First-principles data

1. gas-phase ligand exchange Ti(N(CH3)2)2Cl2 + SiH2Cl2 → Ti(N(CH3)2)Cl3 + SiH2ClN(CH3)2: ωB97X-D3(BJ) length of the new titanium–chlorine bond in the first reaction product 2.20 angstrom, Mayer bond order of the new Ti-Cl bond in the first product 1.08, first product's Hirshfeld charge on titanium 0.43 e, new Si–N bond length in the second product 1.70 angstrom, Mayer bond order (MBO) of the newly formed Si–N bond in the second product 1.21, Hirshfeld charge of the silicon atom in the second product 0.36 e
2. reactant complex of the gas-phase abstraction TiCpCl3 + GeH3 → TiCpCl2 + GeH3Cl, doublet: ωB97X-D3(BJ) titanium–chlorine distance for the bond that the reaction cleaves 2.21 angstrom, MBO(Ti–Cl) for the bond broken during the reaction 1.10, distance between the Ge and Cl atoms that become bonded in the reaction 3.51 angstrom, MBO of the Ge–Cl bond that forms in the reaction 0.03
3. reactant complex of the gas-phase protolysis TiCp(OH)Cl2 + H2O → TiCp(OH)2Cl + HCl, singlet: ωB97X-D3(BJ) titanium–chlorine distance for the bond that the reaction cleaves 2.25 angstrom, MBO(Ti–Cl) for the bond broken during the reaction 1.02, hydrogen–oxygen distance for the bond that the reaction cleaves 0.97 angstrom, MBO(H–O) for the bond broken during the reaction 0.97, distance between the Ti and O atoms that become bonded in the reaction 3.41 angstrom, MBO of the Ti–O bond that forms in the reaction 0.08